L12 Pt3In in Pm-3m by r²SCAN+SOC -> density of states within about 0.2 eV of the Fermi level 0.694 states/eV per atom, mean Fermi velocity 3.594 10⁵ m/s
Ca8PN4 (001) in F-43m, cubic, 10.5 Å thick film by optPBE-vdW -> work function 2.44 eV
SrMg4Zn in Pmma, neutral Mg vacancy (next to 8 Mg, 2 Sr and 2 Zn), 24-atom cell by GGA-PBEsol -> density of states within about 0.4 eV of the Fermi level 0.515 states/eV per atom
Zr2AuAg (110) in P4mm, tetragonal, 4.9 Å thick film by optB88-vdW (remark: doubtful: it includes the strain energy of another functional's geometry) -> surface energy 1.55 J/m2
Cd5S2Se3 in Imm2 by BEEF-vdW -> computed smallest direct gap 0.724 eV
RbMgCrBr6 in P312 by PET-OMat-S (machine-learned potential) -> bulk modulus 14 GPa
B6P5N in P-62m, hexagonal by r²SCAN+rVV10 -> formation energy -0.14 eV/atom
Hf3TiV2Ta4C10 in Pm, monoclinic by r²SCAN -> formation energy -0.83 eV/atom